DFT results

Crystal & Space group & Case & Theory & Remark & m$_{loc}$(Ni), q = +2, PAW-sphere projection [Bohr magnetons] & m$_{loc}$(Ni), q = +1, PAW-sphere projection [Bohr magnetons] \\
\hline
Ta3N5 & Cmcm & interstitial Ni & r2SCAN & a lower state may be missing & 1.46 & 0.74 \\